La2Pd3Zn4Al (space group P-4m2) was studied in r2SCAN, where its nearest neighbours (Pd–Zn) equals 2.57 Å, its nearest neighbours (Zn–Al) equals 2.58 Å and its nearest neighbours (La–Pd) equals 3.20 Å.
Pr5CuBi3 (space group P63/mcm, hexagonal) was studied in r2SCAN+rVV10, where its nearest neighbours (Pr–Cu) equals 2.97 Å, its nearest neighbours (Pr–Bi) equals 3.27 Å and its nearest neighbours (Pr–Pr) equals 3.29 Å.
CaCoPoO5 (space group C2/c, monoclinic) was studied in r2SCAN+U, where its nearest neighbours (Co–O) equals 1.92 Å, its nearest neighbours (Po–O) equals 2.03 Å and its nearest neighbours (Ca–O) equals 2.36 Å.
Within r2SCAN, SnB5O7F3 (space group Cmc21, orthorhombic) is found to have a nearest neighbours (B–O) of 1.36 Å, a nearest neighbours (B–F) of 1.41 Å and a nearest neighbours (Sn–F) of 2.34 Å.
Na2CeSn3Se6 (space group C2/m) was studied in r2SCAN+rVV10, where its nearest neighbours (Ce–Se) equals 2.85 Å, its nearest neighbours (Sn–Se) equals 2.90 Å and its nearest neighbours (Na–Se) equals 2.99 Å.
Within r2SCAN+U, Li4V2(HPO4)3(PO4) (space group P1, triclinic) is found to have a nearest neighbours (H–O) of 0.97 Å, a nearest neighbours (P–O) of 1.51 Å, a nearest neighbours (Li–O) of 1.91 Å and a nearest neighbours (V–O) of 2.02 Å.
LaAl2B28 (space group P1, triclinic) was studied in r2SCAN, where its nearest neighbours (B–B) equals 1.73 Å, its nearest neighbours (Al–B) equals 2.03 Å and its nearest neighbours (La–B) equals 2.53 Å.
Within r2SCAN+rVV10, InSnSb (space group Cm, monoclinic) is found to have a nearest neighbours (Sn–Sb) of 2.96 Å, a nearest neighbours (In–Sn) of 3.01 Å and a nearest neighbours (In–Sb) of 3.03 Å.
V4GaC2P (space group P-6m2, hexagonal) was studied in r2SCAN, where its nearest neighbours (V–C) equals 2.01 Å, its nearest neighbours (V–P) equals 2.39 Å and its nearest neighbours (V–Ga) equals 2.70 Å.
Within r2SCAN+rVV10, Fr3PaSe4 (space group Cmmm, orthorhombic) is found to have a nearest neighbours (Pa–Se) of 2.66 Å and a nearest neighbours (Fr–Se) of 3.50 Å.
Within r2SCAN, Ba3Mg7Sn4 (space group C2/m) is found to have a nearest neighbours (Mg–Sn) of 2.94 Å and a nearest neighbours (Ba–Sn) of 3.56 Å.
Sr2CaAl9 (space group R-3m, rhombohedral) was studied in r2SCAN, where its nearest neighbours (Al–Al) equals 2.70 Å, its nearest neighbours (Ca–Al) equals 3.32 Å and its nearest neighbours (Sr–Al) equals 3.33 Å.